DFT results

pristine p(2×2)-reconstructed Si(100) with buckled dimers, surface Si atom (bonded to 3 Si, and to Cl of the adsorbate; 0.4 Å below the adsorbate-free surface's top heavy atom; one of 2 alike) beside intact adsorbed TaCl5, at a coverage of 0.85/nm² | PBEsol ΔSCF on r2SCAN+rVV10 geometries (remark: its lab check passed, but had no case like this; partly dissociated, with a bond stretched by over 18%; at best metastable, as a reacted form is lower) | Si 2p3/2 BE (vs. E_vac of the adsorbate-free surface, one-point calibration to experiment) 105.05 eV | binding energy offset of the silicon 2p3/2 photoemission peak from the substrate's own peak 0.71 eV